Computed values

formula	symmetry	case	method	remark	result
Cd5Hg3S7Se	R3m	uniaxial strain ε = +4.5% along [0001]	DFT-LDA	-	E(ε) − E(0) 10.12 meV per atom; uniaxial stress (tension positive) 3.070 GPa
CsKH6SnO6	R3	+2% (0001) biaxial strain	MACE-MPA-0 (machine-learned potential)	-	E(ε) − E(0) 0.364 meV per atom; average in-plane stress (σxx + σyy)/2 (tensile > 0) 0.230 GPa
rocksalt sodium bromide	Fm-3m	+1.5% (001) biaxial strain	PW91	-	E(ε) − E(0) 1.027 meV per atom; average in-plane stress (σxx + σyy)/2 (tensile > 0) 0.615 GPa
CuPt-ordered InGaAs2	R3m	+4.5% (0001) biaxial strain	GGA-PBE	-	E(ε) − E(0) 35.40 meV per atom; average in-plane stress (σxx + σyy)/2 (tensile > 0) 4.318 GPa
HfZr3O8	P-4m2	-3% strain along the [110] axis, no transverse cell relaxation	GGA-PBEsol	-	E(ε) − E(0) 15.86 meV per atom; uniaxial stress (tension positive) -15.37 GPa
HfZrSi3	Cc	-3.6% (001) biaxial strain	PET-OMat-S (machine-learned potential)	-	E(ε) − E(0) 22.97 meV per atom; average in-plane stress (σxx + σyy)/2 (tensile > 0) -5.997 GPa
TaMoCo6	P4/mmm	+4.5% biaxial strain in the (001) plane	MACE-MPA-0 (machine-learned potential)	-	E(ε) − E(0) 42.67 meV per atom; average in-plane stress (σxx + σyy)/2 (tensile > 0) 11.13 GPa
SnPb2S3	Immm	+4.5% (001) biaxial strain	GGA-PBE	-	E(ε) − E(0) 31.22 meV per atom; average in-plane stress (σxx + σyy)/2 (tensile > 0) 3.931 GPa
PtNiGeSi	Pmn21	+0.75% shear strain between [100] and [010]	r²SCAN	doubtful: it includes the strain energy of another functional's geometry	E(ε) − E(0) 0.217 meV per atom
Mn3ZnN	Pm-3m	-3% (001) biaxial strain	PET-OMat-S (machine-learned potential)	-	E(ε) − E(0) 20.04 meV per atom; average in-plane stress (σxx + σyy)/2 (tensile > 0) -11.30 GPa
SrCaC2O6	Pmc2_1	+2.25% (001) biaxial strain, out-of-plane dimension fixed	r²SCAN	-	E(ε) − E(0) 5.684 meV per atom; average in-plane stress (σxx + σyy)/2 (tensile > 0) 3.631 GPa
InBPAs	P3m1	+1.6% (10-10) biaxial strain, out-of-plane dimension fixed	PET-OMAD-S (machine-learned potential)	-	E(ε) − E(0) 6.037 meV per atom; average in-plane stress (σxx + σyy)/2 (tensile > 0) 3.140 GPa
InGa7Se4S4	Cm	uniaxial strain ε = -2% along [010]	PET-OMAD-S+D3(BJ) (machine-learned potential)	-	E(ε) − E(0) 2.630 meV per atom; uniaxial stress (tension positive) -1.961 GPa
Cs2YAgF6	Fm-3m	+1.5% (110) biaxial strain	GGA-PBE	-	E(ε) − E(0) 1.220 meV per atom; average in-plane stress (σxx + σyy)/2 (tensile > 0) 0.635 GPa
SnSi5Ge6	Pm	+5.4% shear, axes [010] and [100]	GGA-PBE	-	E(ε) − E(0) 10.94 meV per atom; shear component of the stress tensor 2.801 GPa
Si2GeO6	C222	+2.4% uniaxial strain along [100], other dimensions held	PET-OMat-S (machine-learned potential)	-	E(ε) − E(0) 5.075 meV per atom; uniaxial stress (tension positive) 4.485 GPa